compound  symmetry  case  theory  result  experimental value
LaSn3  Cmcm  -  r2SCAN  density 6.95 g/cm³; energy above competing phases -3 meV/atom; cohesive energy 3.99 eV/atom; states at Fermi level 0.36 per eV per atom  -
MgBe3O4  P63mc  -  r2SCAN  density 3.00 g/cm³; cohesive energy 5.93 eV/atom  -
NbSnS2  P63/mmc  -  r2SCAN+rVV10  density 5.50 g/cm³; energy above competing phases -20 meV/atom; cohesive energy 5.11 eV/atom; states at Fermi level 0.27 per eV per atom  density 5.51 g/cm³ (X-ray density, X-ray powder diffraction)
SnSrN2  P212121  -  r2SCAN  density 5.82 g/cm³; energy above competing phases -3 meV/atom; cohesive energy 4.15 eV/atom  -
RuO2H  P21/c  -  r2SCAN  density 6.75 g/cm³; energy above competing phases 33 meV/atom; cohesive energy 4.61 eV/atom  -
Bi3Rb4SbF16  P1  without spin polarization  r2SCAN  density 5.78 g/cm³; cohesive energy 3.85 eV/atom  -
ZnBe3V2  P63/mmc  -  r2SCAN  density 5.09 g/cm³; energy above competing phases 36 meV/atom; cohesive energy 3.88 eV/atom; states at Fermi level 0.51 per eV per atom  -
K2Hg3NiO6  R-3  -  r2SCAN+U  density 6.78 g/cm³; energy above competing phases 56 meV/atom  -
SnZnTb  P63/mmc  -  r2SCAN  density 8.21 g/cm³; energy above competing phases -69 meV/atom; states at Fermi level 0.15 per eV per atom  -
SnPd2S6  P-3m1  -  r2SCAN+rVV10  density 4.72 g/cm³; energy above competing phases 79 meV/atom; cohesive energy 3.75 eV/atom  -
ZrBa2K2Sb2Te2  P21/c  -  r2SCAN  density 3.93 g/cm³; cohesive energy 3.52 eV/atom  -
MoSnO2F6  Amm2  -  r2SCAN+U+rVV10  density 4.78 g/cm³; energy above competing phases -3 meV/atom  -
GaTm2As2  P4/nmm  -  r2SCAN  density 8.35 g/cm³; energy above competing phases 146 meV/atom; states at Fermi level 0.19 per eV per atom  -
Al3CdSb4  I-42m  -  r2SCAN  density 4.63 g/cm³; energy above competing phases 72 meV/atom; cohesive energy 2.90 eV/atom; states at Fermi level 0.50 per eV per atom  -
Cs2MgHg2Te4  I222  -  r2SCAN+rVV10  density 5.90 g/cm³; energy above competing phases 4 meV/atom; cohesive energy 2.48 eV/atom  -
ordered W0.5Mo1.5O3  R3  -  r2SCAN+U  density 7.84 g/cm³; energy above competing phases 84 meV/atom  -
zinc-blende mercury selenide  -  -  vdW-DF3-opt2  density 7.80 g/cm³; energy above competing phases 19 meV/atom; states at Fermi level 0.02 per eV per atom  density 8.25 g/cm³ (sphalerite)
Bi2Sn2Pt2Ir3Hf4ScTe  Cm  -  r2SCAN  density 12.87 g/cm³; energy above competing phases 41 meV/atom; cohesive energy 5.96 eV/atom  -
HfTl2Si3O9  P63/m  -  r2SCAN  density 6.24 g/cm³; energy above competing phases -20 meV/atom; cohesive energy 6.13 eV/atom  -
Ni4ZrMg  F-43m  -  r2SCAN  density 7.39 g/cm³; energy above competing phases -36 meV/atom; cohesive energy 4.72 eV/atom; states at Fermi level 0.49 per eV per atom  -
Ta5N6  P63/mcm  -  r2SCAN  density 13.53 g/cm³; energy above competing phases 18 meV/atom; cohesive energy 7.54 eV/atom; states at Fermi level 0.35 per eV per atom  -
Cd6Ca2BaP6  P-31m  -  r2SCAN  density 5.06 g/cm³; energy above competing phases 20 meV/atom; cohesive energy 2.92 eV/atom  -
AlGaMgSiN4  I-4  -  r2SCAN  density 3.97 g/cm³; energy above competing phases 34 meV/atom; cohesive energy 5.22 eV/atom  -
InSn4Sb7  P3m1  -  r2SCAN+rVV10  density 6.84 g/cm³; energy above competing phases 36 meV/atom; cohesive energy 3.01 eV/atom; states at Fermi level 0.31 per eV per atom  -